[PBEsol] α-cristobalite SiO2(101) surface with 4.9 single silanol groups per nm², band of the umbrella of CH3 bonded to Si (3 modes per cell) at the reacting site before the step O-SiMe3* + AlCl3 → O-AlCl2* + SiMe3Cl (earlier: SiMe3(NMe2) binds at O-H and loses NMe2 as HNMe2), 1.6 nm² supercell (remark: not checked against measurements): integrated IR absorption intensity per cell, polarised along the surface normal = 21 km/mol
[PBEsol] fully passivated Si(100)-2×1 with one OH on each dimer atom along one side of the row and one H on each along the other, band of the Si-H stretch of SiH bonded to three Si (2 modes per cell) at the reacting site after the step O-H* + O-MoO2Cl* → (O)2MoO2* + HCl (earlier: MoO2Cl2 binds at O-H and loses Cl as HCl), 1.2 nm² supercell (remark: not checked against measurements; the product may have lower forms; rough, from few k-points): in-plane infrared intensity Ix + Iy per cell = 48 km/mol
[r2SCAN+rVV10] a-InGaZnO4 surface at a coverage of 6.9 OH/nm², band of the symmetric Zn-O stretch of OH bonded to two Zn (one mode per cell) at the reacting site after the step O-H* + O-AlCl2* → (O)2AlCl* + HCl (earlier: AlCl3 monomer binds at O-H and loses Cl as HCl), 1.2 nm² supercell (remark: not checked against measurements; one small patch, and a learned potential made the glass; other bonds also changed, which the equation doesn't show; the product may have lower forms; less sure, as it couples to atoms that were held): integrated IR absorption intensity per cell, polarised along the surface normal = 0.2 km/mol